Relaxed structures from a DFT study of interstitial Ru at the Frank partial of interstitial type in Si (Fd-3m)

They can include metastable forms and reference structures, such as a clean host or a free molecule. Learned potentials proposed many of the starting structures, and made any amorphous part.

The defect in the dipole's cell (RuSi624), relaxed in r2SCAN:
625
Lattice="20.0514 -20.3168 -0.0005 20.2121 20.3168 -0.0013 0 0 15.3992" pbc="T T T"
Si 25.35 -12.407 0.017
Si 18.646 -9.762 0.019
Si 14.121 -9.155 0.007
Si 20.894 -9.017 0.036
Si 14.141 -6.763 0.044
Si 29.99 4.151 -0.001
Si 25.557 6.826 0.019
Si 18.801 9.019 0.035
Si 21.048 9.774 0.015
Si 14.335 12.386 0.015
Si 25.365 -10.067 0.051
Si 27.651 -9.548 0.091
Si 27.647 -7.173 0.098
Si 20.922 -6.666 0.072
Si 29.921 -6.631 0.088
Si 23.199 -5.986 0.088
Si 16.378 -5.894 0.066
Si 29.937 -4.259 0.101
Si 23.245 -3.609 0.122
Si 16.395 -3.514 0.115
Si 25.529 -2.919 0.143
Si 11.805 -2.805 0.119
Si 18.677 -2.735 0.122
Si 21.048 2.753 0.116
Si 27.907 2.818 0.128
Si 23.322 3.537 0.103
Si 16.46 3.6 0.133
Si 23.334 5.921 0.056
Si 16.501 5.975 0.094
Si 9.777 6.55 0.126
Si 18.779 6.667 0.072
Si 12.044 7.128 0.112
Si 12.041 9.506 0.091
Si 14.323 10.043 0.052
Si 25.506 -0.492 0.233
Si 18.737 -0.364 0.188
Si 21.02 0.38 0.186
Si 14.172 2.89 0.162
Si 9.756 4.156 0.174
Si 14.185 0.471 0.276
Si 11.921 -0.294 0.426
Si 27.755 0.255 0.359
Si 8.291 -1.333 1.474
Si 31.173 1.371 1.498
Si 6.003 -1.132 1.601
Si 33.629 -1.094 1.737
Si 5.943 1.128 1.657
Si 33.493 1.17 1.658
Si 3.831 1.954 1.744
Si 37.78 1.977 1.749
Si 22.069 18.352 1.739
Si 19.719 -19.148 1.761
Si 17.545 -15.998 1.85
Si 6.383 -4.756 1.843
Si 8.503 -3.626 1.842
Si 35.759 -1.936 1.775
Si 22.122 16.012 1.839
Si 19.919 19.159 1.763
Si 24.11 -16.065 1.873
Si 19.741 -15.208 1.862
Si 26.438 -13.26 1.942
Si 13.085 -13.187 1.876
Si 19.744 -12.878 1.902
Si 15.268 -12.219 1.895
Si 21.978 -12.157 1.921
Si 15.278 -9.861 1.93
Si 10.811 -9.546 1.89
Si 17.508 -9.011 1.948
Si 10.858 -7.172 1.887
Si 33.325 -4.755 1.884
Si 35.61 -4.245 1.872
Si 6.356 4.733 1.899
Si 33.288 4.801 1.889
Si 26.711 6.097 1.939
Si 28.832 7.263 1.862
Si 22.198 9.036 1.942
Si 28.882 9.635 1.88
Si 24.424 9.901 1.922
Si 17.703 12.152 1.918
Si 24.429 12.257 1.887
Si 19.936 12.886 1.898
Si 13.247 13.238 1.938
Si 26.612 13.236 1.867
Si 19.928 15.217 1.858
Si 28.738 -10.459 2.022
Si 21.999 -9.825 1.958
Si 24.272 -9.211 1.979
Si 30.999 -7.525 2.021
Si 24.289 -6.855 2.009
Si 17.53 -6.648 1.987
Si 26.564 -6.266 2.03
Si 12.984 -6.018 1.971
Si 19.794 -5.876 2.002
Si 12.975 -3.585 2.034
Si 19.836 -3.511 2.042
Si 28.877 -3.356 2.041
Si 15.239 -2.731 2.046
Si 24.485 2.763 2.029
Si 19.896 3.53 2.04
Si 26.716 3.681 1.99
Si 31.16 3.682 1.969
Si 19.924 5.894 2
Si 13.111 6.197 2.041
Si 22.185 6.674 1.98
Si 15.392 6.82 2.016
Si 8.692 7.481 2.036
Si 15.412 9.182 1.98
Si 17.686 9.816 1.957
Si 10.956 10.418 2.02
Si 26.593 -3.88 2.052
Si 22.13 -2.781 2.057
Si 22.184 -0.403 2.119
Si 17.59 0.422 2.117
Si 17.607 2.798 2.06
Si 10.793 3.151 2.134
Si 13.074 3.792 2.078
Si 28.788 -0.993 2.182
Si 15.319 -0.338 2.173
Si 24.472 0.362 2.167
Si 10.878 0.716 2.427
Si 30.699 -0.229 3.184
Si 8.821 -0.065 3.337
Si 5.022 -1.92 3.548
Si 7.144 1.596 3.577
Ru 30.048 1.979 3.625
Si 34.592 1.954 3.553
Si 20.74 -18.344 3.687
Si 32.493 -1.644 3.709
Si 2.865 -1.157 3.654
Si 36.809 -1.142 3.677
Si 2.828 1.155 3.668
Si 36.752 1.173 3.651
Si 18.9 18.357 3.688
Si 20.819 -16.003 3.782
Si 23.038 -15.269 3.801
Si 16.464 -15.221 3.783
Si 23.071 -12.956 3.842
Si 16.431 -12.898 3.817
Si 18.644 -12.093 3.831
Si 11.972 -10.166 3.821
Si 9.71 -6.526 3.805
Si 5.176 -4.208 3.759
Si 9.728 -4.138 3.791
Si 32.25 -3.937 3.821
Si 7.441 3.878 3.821
Si 34.508 4.243 3.783
Si 30.019 6.753 3.793
Si 32.17 7.807 3.803
Si 27.741 10.269 3.819
Si 21.049 12.115 3.826
Si 27.785 12.632 3.797
Si 23.26 12.928 3.808
Si 16.611 12.956 3.84
Si 23.22 15.249 3.769
Si 16.634 15.271 3.798
Si 18.848 16.014 3.778
Si 25.352 -12.405 3.869
Si 25.368 -10.064 3.903
Si 18.655 -9.751 3.87
Si 27.654 -9.545 3.945
Si 14.134 -9.13 3.857
Si 20.904 -9.004 3.887
Si 14.147 -6.746 3.894
Si 20.94 -6.649 3.923
Si 23.223 -5.96 3.938
Si 16.383 -5.885 3.915
Si 27.89 3.096 3.945
Si 29.853 4.447 3.88
Si 23.338 5.919 3.907
Si 16.501 5.976 3.943
Si 18.779 6.668 3.922
Si 25.57 6.802 3.885
Si 18.801 9.02 3.885
Si 25.583 9.194 3.851
Si 12.04 9.507 3.944
Si 21.048 9.774 3.864
Si 14.323 10.045 3.903
Si 14.335 12.388 3.867
Si 27.65 -7.168 3.956
Si 29.918 -6.603 3.965
Si 29.935 -4.218 3.995
Si 23.296 -3.573 3.972
Si 16.399 -3.508 3.963
Si 25.601 -2.861 3.985
Si 11.805 -2.806 3.97
Si 18.68 -2.732 3.969
Si 18.74 -0.361 4.032
Si 21.023 0.381 4.025
Si 21.056 2.754 3.967
Si 14.172 2.891 4.012
Si 23.333 3.537 3.954
Si 16.46 3.601 3.982
Si 9.756 4.156 4.024
Si 9.777 6.551 3.977
Si 12.043 7.128 3.963
Si 25.773 -0.409 4.054
Si 14.184 0.471 4.125
Si 28.233 0.32 4.17
Si 11.919 -0.294 4.277
Si 8.289 -1.333 5.325
Si 31.429 1.47 5.435
Si 6 -1.133 5.451
Si 5.941 1.128 5.507
Si 33.69 1.175 5.497
Si 19.718 -19.145 5.603
Si 35.829 -1.95 5.61
Si 33.729 -1.09 5.585
Si 3.829 1.954 5.594
Si 37.779 1.981 5.585
Si 22.067 18.354 5.587
Si 19.917 19.16 5.608
Si 24.11 -16.065 5.723
Si 17.552 -15.993 5.7
Si 19.748 -15.204 5.714
Si 13.091 -13.167 5.731
Si 15.274 -12.209 5.747
Si 10.859 -7.172 5.744
Si 6.382 -4.755 5.694
Si 35.619 -4.252 5.724
Si 8.502 -3.626 5.693
Si 31.152 3.755 5.717
Si 6.356 4.733 5.75
Si 33.296 4.828 5.698
Si 24.429 12.257 5.737
Si 19.936 12.886 5.747
Si 26.611 13.237 5.718
Si 19.929 15.217 5.706
Si 22.122 16.013 5.688
Si 26.438 -13.26 5.793
Si 19.751 -12.872 5.752
Si 21.985 -12.147 5.77
Si 15.282 -9.854 5.78
Si 22.011 -9.812 5.808
Si 10.813 -9.546 5.751
Si 24.286 -9.189 5.829
Si 17.511 -9.006 5.798
Si 17.532 -6.645 5.836
Si 12.985 -6.018 5.823
Si 33.331 -4.759 5.756
Si 19.924 5.894 5.849
Si 26.719 6.077 5.825
Si 22.185 6.674 5.829
Si 28.836 7.26 5.755
Si 22.198 9.036 5.792
Si 15.412 9.183 5.831
Si 28.885 9.634 5.753
Si 17.686 9.816 5.807
Si 24.424 9.901 5.773
Si 17.703 12.152 5.768
Si 13.253 13.235 5.798
Si 28.74 -10.457 5.874
Si 31.003 -7.523 5.879
Si 24.314 -6.825 5.86
Si 26.594 -6.216 5.881
Si 19.797 -5.873 5.85
Si 26.645 -3.809 5.909
Si 12.975 -3.585 5.886
Si 19.84 -3.508 5.886
Si 22.135 -2.78 5.895
Si 15.24 -2.731 5.895
Si 22.213 -0.403 5.929
Si 24.516 0.358 5.946
Si 17.608 2.798 5.908
Si 24.491 2.758 5.885
Si 19.897 3.53 5.887
Si 26.727 3.652 5.903
Si 13.074 3.792 5.928
Si 13.112 6.197 5.891
Si 15.392 6.82 5.865
Si 8.693 7.482 5.888
Si 10.957 10.42 5.873
Si 28.928 -3.206 5.974
Si 15.32 -0.339 6.021
Si 17.591 0.422 5.962
Si 10.793 3.151 5.984
Si 28.88 -0.79 6.248
Si 10.875 0.715 6.278
Si 8.818 -0.065 7.188
Si 30.873 0.054 7.196
Si 5.018 -1.92 7.398
Si 7.139 1.596 7.429
Si 34.67 1.956 7.439
Si 20.734 -18.343 7.536
Si 32.541 -1.589 7.498
Si 2.861 -1.155 7.504
Si 36.829 -1.141 7.533
Si 2.823 1.157 7.517
Si 36.813 1.174 7.522
Si 18.914 18.355 7.544
Si 20.822 -16.001 7.633
Si 16.452 -15.221 7.626
Si 5.176 -4.208 7.61
Si 9.727 -4.135 7.642
Si 34.491 4.245 7.616
Si 23.22 15.249 7.619
Si 18.854 16.012 7.629
Si 23.04 -15.266 7.652
Si 23.075 -12.953 7.692
Si 16.432 -12.898 7.668
Si 25.355 -12.399 7.718
Si 18.645 -12.095 7.682
Si 11.959 -10.212 7.676
Si 18.653 -9.754 7.719
Si 14.122 -9.151 7.709
Si 20.902 -9.008 7.736
Si 14.142 -6.76 7.744
Si 9.708 -6.522 7.659
Si 32.254 -3.883 7.671
Si 7.44 3.878 7.672
Si 29.947 4.207 7.675
Si 29.985 6.592 7.667
Si 25.563 6.817 7.742
Si 32.125 7.743 7.659
Si 18.801 9.019 7.734
Si 25.578 9.205 7.707
Si 21.048 9.774 7.714
Si 27.736 10.279 7.678
Si 21.049 12.115 7.676
Si 14.338 12.385 7.723
Si 27.782 12.639 7.652
Si 23.26 12.928 7.659
Si 16.614 12.954 7.691
Si 16.64 15.268 7.651
Si 25.373 -10.056 7.752
Si 27.658 -9.532 7.794
Si 27.659 -7.15 7.805
Si 20.931 -6.657 7.772
Si 29.928 -6.587 7.821
Si 23.211 -5.971 7.788
Si 16.379 -5.891 7.764
Si 23.264 -3.594 7.821
Si 16.398 -3.512 7.811
Si 25.551 -2.888 7.839
Si 11.804 -2.806 7.821
Si 18.68 -2.734 7.814
Si 21.053 2.752 7.814
Si 27.907 2.828 7.808
Si 23.328 3.534 7.802
Si 16.461 3.6 7.831
Si 23.337 5.919 7.758
Si 16.501 5.976 7.793
Si 9.777 6.55 7.827
Si 18.78 6.668 7.771
Si 12.043 7.128 7.813
Si 12.041 9.507 7.795
Si 14.324 10.043 7.756
Si 29.949 -4.198 7.864
Si 25.557 -0.461 7.941
Si 18.749 -0.363 7.869
Si 21.039 0.379 7.852
Si 14.173 2.889 7.86
Si 9.755 4.155 7.874
Si 14.184 0.471 7.973
Si 11.919 -0.294 8.125
Si 27.821 0.289 8.068
Si 8.285 -1.332 9.176
Si 31.388 1.355 9.174
Si 5.995 -1.131 9.302
Si 33.672 1.154 9.327
Si 33.738 -1.107 9.418
Si 5.934 1.129 9.359
Si 3.819 1.954 9.447
Si 22.07 18.354 9.441
Si 19.737 -19.145 9.468
Si 17.547 -15.991 9.547
Si 6.38 -4.753 9.546
Si 8.501 -3.624 9.544
Si 35.841 -1.948 9.464
Si 37.806 1.984 9.459
Si 22.122 16.014 9.538
Si 19.921 19.161 9.467
Si 24.108 -16.065 9.575
Si 19.744 -15.203 9.561
Si 26.439 -13.258 9.642
Si 13.08 -13.197 9.578
Si 19.752 -12.872 9.602
Si 15.264 -12.224 9.595
Si 21.987 -12.147 9.62
Si 15.276 -9.867 9.63
Si 10.81 -9.557 9.598
Si 17.505 -9.014 9.647
Si 10.858 -7.18 9.591
Si 33.332 -4.741 9.598
Si 35.624 -4.25 9.574
Si 31.186 3.653 9.554
Si 6.354 4.734 9.6
Si 33.299 4.792 9.557
Si 28.834 7.237 9.597
Si 22.197 9.035 9.643
Si 28.885 9.615 9.598
Si 24.42 9.905 9.628
Si 17.705 12.151 9.619
Si 24.427 12.261 9.591
Si 19.936 12.886 9.597
Si 13.254 13.249 9.644
Si 26.61 13.239 9.573
Si 19.93 15.217 9.558
Si 28.741 -10.454 9.722
Si 22.011 -9.811 9.658
Si 24.287 -9.187 9.678
Si 31.006 -7.518 9.728
Si 24.312 -6.824 9.709
Si 17.525 -6.653 9.685
Si 26.593 -6.21 9.731
Si 12.983 -6.023 9.672
Si 19.788 -5.881 9.7
Si 12.975 -3.588 9.734
Si 19.826 -3.517 9.737
Si 22.115 -2.788 9.748
Si 15.239 -2.734 9.743
Si 24.478 2.75 9.736
Si 19.896 3.528 9.737
Si 26.736 3.611 9.724
Si 19.923 5.892 9.699
Si 26.721 6.057 9.662
Si 13.113 6.194 9.739
Si 22.185 6.672 9.68
Si 15.392 6.818 9.716
Si 8.693 7.485 9.736
Si 15.413 9.181 9.682
Si 17.686 9.815 9.657
Si 10.959 10.423 9.722
Si 26.632 -3.801 9.759
Si 28.91 -3.163 9.808
Si 22.146 -0.411 9.8
Si 17.594 0.42 9.805
Si 24.411 0.351 9.837
Si 17.608 2.796 9.757
Si 10.793 3.15 9.833
Si 13.075 3.79 9.776
Si 15.322 -0.34 9.866
Si 28.825 -0.716 10.087
Si 10.878 0.715 10.127
Si 8.82 -0.063 11.036
Si 30.853 0.084 11.036
Si 5.015 -1.915 11.252
Si 32.518 -1.583 11.323
Si 7.141 1.597 11.275
Si 34.632 1.945 11.28
Si 20.733 -18.343 11.405
Si 2.856 -1.155 11.361
Si 36.824 -1.141 11.393
Si 2.822 1.157 11.378
Si 36.786 1.172 11.367
Si 18.911 18.356 11.4
Si 20.813 -16.002 11.485
Si 23.034 -15.267 11.502
Si 16.457 -15.225 11.48
Si 23.073 -12.954 11.542
Si 16.427 -12.903 11.516
Si 18.64 -12.098 11.53
Si 11.956 -10.222 11.522
Si 9.709 -6.528 11.506
Si 5.173 -4.203 11.46
Si 9.729 -4.139 11.49
Si 32.247 -3.878 11.515
Si 7.441 3.879 11.52
Si 29.964 4.172 11.504
Si 34.501 4.237 11.474
Si 29.988 6.566 11.503
Si 32.121 7.73 11.503
Si 27.74 10.263 11.524
Si 21.047 12.116 11.526
Si 27.784 12.628 11.5
Si 23.255 12.935 11.508
Si 16.614 12.955 11.542
Si 16.64 15.269 11.502
Si 23.217 15.255 11.469
Si 18.853 16.013 11.48
Si 25.354 -12.401 11.567
Si 25.371 -10.059 11.601
Si 18.649 -9.758 11.569
Si 27.657 -9.535 11.642
Si 14.118 -9.158 11.557
Si 20.898 -9.012 11.585
Si 14.139 -6.766 11.593
Si 20.925 -6.661 11.621
Si 23.204 -5.977 11.637
Si 16.374 -5.896 11.614
Si 23.335 5.914 11.609
Si 16.501 5.973 11.643
Si 18.779 6.667 11.621
Si 25.568 6.793 11.587
Si 18.8 9.019 11.585
Si 25.581 9.189 11.551
Si 12.044 9.5 11.639
Si 21.045 9.774 11.564
Si 14.324 10.046 11.604
Si 14.338 12.391 11.569
Si 27.655 -7.154 11.651
Si 29.92 -6.579 11.659
Si 29.937 -4.182 11.694
Si 23.249 -3.6 11.672
Si 16.391 -3.516 11.662
Si 25.534 -2.895 11.691
Si 11.806 -2.808 11.67
Si 18.671 -2.738 11.667
Si 18.724 -0.366 11.728
Si 20.998 0.377 11.719
Si 21.048 2.75 11.667
Si 27.897 2.827 11.663
Si 14.172 2.888 11.71
Si 23.327 3.532 11.657
Si 16.46 3.598 11.681
Si 9.756 4.155 11.723
Si 9.778 6.55 11.675
Si 12.045 7.123 11.66
Si 25.52 -0.471 11.794
Si 14.189 0.469 11.822
Si 27.774 0.297 11.93
Si 11.923 -0.295 11.974
Si 8.29 -1.331 13.022
Si 31.356 1.365 13.029
Si 6.002 -1.131 13.151
Si 5.944 1.129 13.209
Si 33.642 1.155 13.181
Si 19.703 -19.145 13.324
Si 35.809 -1.944 13.315
Si 33.696 -1.108 13.266
Si 3.832 1.954 13.298
Si 37.76 1.978 13.319
Si 22.06 18.356 13.298
Si 19.908 19.16 13.327
Si 24.108 -16.064 13.423
Si 17.536 -15.997 13.406
Si 19.736 -15.208 13.416
Si 13.079 -13.199 13.425
Si 15.261 -12.226 13.444
Si 10.811 -9.563 13.445
Si 10.858 -7.184 13.44
Si 6.38 -4.751 13.391
Si 33.325 -4.739 13.444
Si 35.617 -4.248 13.421
Si 8.502 -3.623 13.39
Si 31.181 3.661 13.414
Si 6.355 4.733 13.448
Si 33.297 4.791 13.408
Si 28.846 7.213 13.443
Si 28.891 9.598 13.445
Si 24.426 12.263 13.432
Si 19.935 12.886 13.449
Si 26.608 13.243 13.414
Si 19.928 15.218 13.41
Si 22.12 16.015 13.391
Si 26.438 -13.261 13.491
Si 19.746 -12.876 13.452
Si 21.981 -12.152 13.47
Si 15.274 -9.869 13.478
Si 22.006 -9.817 13.507
Si 24.282 -9.196 13.528
Si 17.502 -9.016 13.496
Si 17.523 -6.655 13.535
Si 12.983 -6.025 13.522
Si 19.785 -5.884 13.55
Si 19.921 5.893 13.549
Si 26.724 6.053 13.516
Si 22.181 6.674 13.528
Si 22.195 9.037 13.49
Si 15.413 9.181 13.529
Si 17.686 9.816 13.508
Si 24.417 9.909 13.464
Si 17.703 12.153 13.47
Si 13.25 13.249 13.49
Si 28.74 -10.459 13.569
Si 31.006 -7.536 13.557
Si 24.304 -6.833 13.558
Si 26.584 -6.225 13.578
Si 26.618 -3.82 13.604
Si 12.975 -3.589 13.585
Si 19.82 -3.52 13.588
Si 28.896 -3.19 13.645
Si 22.107 -2.792 13.601
Si 15.239 -2.735 13.596
Si 24.481 2.747 13.59
Si 17.605 2.796 13.609
Si 19.892 3.528 13.588
Si 26.743 3.608 13.586
Si 13.075 3.791 13.627
Si 13.112 6.195 13.59
Si 15.392 6.818 13.564
Si 8.692 7.481 13.585
Si 10.959 10.411 13.561
Si 22.131 -0.414 13.652
Si 15.319 -0.34 13.723
Si 24.391 0.346 13.691
Si 17.59 0.42 13.667
Si 10.793 3.15 13.682
Si 28.803 -0.747 13.904
Si 10.88 0.715 13.976
Si 8.823 -0.066 14.886
Si 30.797 0.08 14.874
Si 5.023 -1.92 15.099
Si 7.147 1.596 15.127
Si 20.737 -18.344 15.242
Si 32.473 -1.58 15.179
Si 2.866 -1.156 15.206
Si 2.826 1.156 15.221
Si 36.731 1.172 15.235
Si 34.558 1.93 15.163
Si 20.818 -16.004 15.333
Si 16.436 -15.233 15.337
Si 5.176 -4.208 15.309
Si 9.728 -4.135 15.338
Si 36.786 -1.143 15.25
Si 34.47 4.227 15.34
Si 27.782 12.639 15.34
Si 23.22 15.249 15.319
Si 18.848 16.014 15.33
Si 18.883 18.358 15.255
Si 23.037 -15.269 15.351
Si 23.07 -12.957 15.392
Si 16.422 -12.908 15.366
Si 18.636 -12.103 15.38
Si 11.959 -10.219 15.371
Si 9.708 -6.522 15.351
Si 32.237 -3.884 15.363
Si 7.441 3.879 15.37
Si 30 6.556 15.359
Si 32.125 7.733 15.353
Si 25.575 9.211 15.388
Si 27.736 10.279 15.356
Si 21.049 12.115 15.376
Si 23.26 12.928 15.358
Si 16.61 12.957 15.392
Si 16.634 15.273 15.351
